Simulation summary

compound	system	functional	remark	ΔE‡ relative to the adsorbed reactants [eV]	transition-state energy minus the sum of the isolated reactant energies [eV]	reverse activation energy [eV]
hydroxylated (101) face of α-cristobalite (SiO2) bearing 4.9 Q³ silanols per nm²	etch step (*O)2Si(OH)2 + H2O(g) → (*O)Si(OH)3 + *OH (H2O breaking the Si-O back bond, with a neighbouring group of the surface as the proton's relay; once the site has reacted with 1 H2O), supercell cross-section 1.63 nm²	HSE06-D3(BJ)//r2SCAN+rVV10 with a ωB97M-V cluster correction	r2SCAN+rVV10 missed its lab check on barriers; a higher saddle may lie on the way	2.10	1.42	1.49